[rev-vdW-DF2//r2SCAN+rVV10] Ru (0001), bare, reaction Ru(tmm)(CO)3 → Ru(tmm)(CO)2* + CO* (Ru(tmm)(CO)3 = tricarbonyl(trimethylenemethane)ruthenium) at a full inhibitor layer of benzoic acid (bound by PhCOOH → C7H5O2* + ½ H2; 1.9 per nm²), A = 1.57 nm² per cell (remark: not checked against measurements; the inhibitors move aside, over an unknown barrier; the top is only an upper limit; the top may be a constrained point on the way into the layer): transition-state energy (relative to the separated reactants) = 1.42 eV, shift of the transition-state energy by the inhibitor (inhibited less uninhibited surface, each at its best site) = 4.76 eV
[HSE06-D3(BJ)//r2SCAN+rVV10] amorphous MoO3 with 4.1 OH per nm² (a model of molybdenum's native oxide), reaction O-H* + Hf(MeCp)2Me2 → O-Hf(MeCp)Me2* + MeCpH (Hf(MeCp)2Me2 = dimethylbis(methylcyclopentadienyl)hafnium), 1.46 nm² cell (remark: not checked against measurements; one patch of a glass that a learned potential made): reaction energy (from the separated reactants to the separated products) = -0.83 eV
[transition-state theory on optB88-vdW//r2SCAN+rVV10] W(110) with a (2×1) array of threefold-coordinated O adatoms at a coverage of 0.5 ML, reaction Ru(EtCp)2 → C14H17Ru* + H* (by C-H scission, on the surface's metal atoms; Ru(EtCp)2 = bis(ethylcyclopentadienyl)ruthenium) at a full inhibitor layer of (dimethylamino)trimethylsilane (bound by SiMe3(NMe2) → SiC3H9* + C2H6N*; 1.2 per nm²), less one molecule per cell,, 1.70 nm² slab cell, gas phase at 10 Pa (remark: not checked against measurements; with estimated vibrations): Arrhenius activation energy of the reaction from the adsorbed state (250 °C) = 0.77 eV, log10 of the rate constant of the reaction from the adsorbed state in s⁻¹ (250 °C) = 6.1, log10 of the reverse rate constant in s⁻¹ (250 °C) = 7.6, log10 of the reaction probability per collision (250 °C) = -0.6
[optB88-vdW//r2SCAN+rVV10] amorphous HfO2 with 6.7 OH/nm², reaction O-H* + SiCl4 → O-SiCl3* + HCl, A = 1.19 nm² per cell (remark: r2SCAN+rVV10 missed its lab check on barriers; a lower path may exist; an adduct forms first, over the path's highest saddle; one patch of a glass that a learned potential made; the saddle may be that of another motion): activation barrier (from the adsorbed state) = 0.64 eV, transition-state energy (relative to the separated reactants, after an earlier step) = -0.66 eV, transition-state energy of an earlier step on adsorption (relative to the separated reactants) = -0.15 eV
[transition-state theory on r2SCAN+rVV10] native-oxide model for ruthenium consisting of a disordered RuO2 layer on Ru(0001) with 3.8 OH per square nanometre, reaction [C4H11O3P]* + Ru(tmm)(CO)3 → [C4H11O3P]Ru(tmm)(CO)2* + CO (Ru(tmm)(CO)3 = tricarbonyl(trimethylenemethane)ruthenium) at a full inhibitor layer of butylphosphonic acid (bound by BuPO3H2 + OH* → PC4H10O3* + H2O; 3.8 per nm²), 1.57 nm² slab cell, gas phase at 10 Pa (remark: not checked against measurements; one patch of a glass that a learned potential made; with estimated vibrations): log10 of the rate constant of desorption of the gaseous product in s⁻¹ (250 °C) = 10.0, log10 of the reaction probability per collision (250 °C) = -15.6
[rev-vdW-DF2//r2SCAN+rVV10] (0001) surface of wurtzite CoO bearing 5.7 bridging OH groups per square nanometre, representing cobalt native oxide, reaction O-H* + Ru(tmm)(CO)3 → O-Ru(CO)3(tmm·H)* (Ru(tmm)(CO)3 = tricarbonyl(trimethylenemethane)ruthenium) at a full inhibitor layer of butanethiol (bound by BuSH + OH* → C4H9S* + H2O; 5.7 per nm²), less one molecule per cell,, A = 1.40 nm² per cell (remark: not checked against measurements; a higher saddle may lie on the way; from a constrained structure, not a true saddle; this method nearly closes the oxide's gap): transition-state energy (relative to the separated reactants) = 2.91 eV, activation barrier (from the adsorbed state) = 3.32 eV, shift of the transition-state energy by the inhibitor (inhibited less uninhibited surface, each at its best site) = 2.47 eV
[transition-state theory on optB88-vdW//r2SCAN+rVV10] Cu2O(100) with 5.6 bridging OH per nm² (a model of copper's native oxide), reaction Si(nPr)(OMe)3 → Si(nPr)(OMe)2* + OMe* (with one of the surface's OH pulled off it and onto the Si in the product's settled form, so that the unit has no bond to the surface; Si(nPr)(OMe)3 = trimethoxy(propyl)silane), 1.43 nm² cell, gas at 10 Pa (remark: r2SCAN+rVV10 missed its lab check on sticking probabilities; a lower path may exist; a product has no bond to the surface, and might desorb; the product can fall back, so it assumes a further step that takes 1 s; with estimated vibrations): log10 of the net rate per site in s⁻¹, ignoring competing reactions (150 °C) = -5.7, log10 of the net rate per site in s⁻¹, ignoring competing reactions (250 °C) = -5.8, log10 of the net rate per site in s⁻¹, ignoring competing reactions (350 °C) = -7.4, log10 of the net rate per site in s⁻¹, ignoring competing reactions (450 °C) = -8.8
[optB88-vdW//r2SCAN+rVV10] clean TiN(100) surface, reaction [C6H6N]* + ZrCp(NMe2)3 → NMe2* + [C6H6N]Zr(C5H5)(NMe2)2 (ZrCp(NMe2)3 = (cyclopentadienyl)tris(dimethylamido)zirconium) at a full inhibitor layer of aniline (bound by aniline → C6H6N* + ½ H2; 4.5 per nm²), A = 1.78 nm² per cell (remark: not checked against measurements; from a constrained structure, not a true saddle): transition-state energy (relative to the separated reactants) = 4.97 eV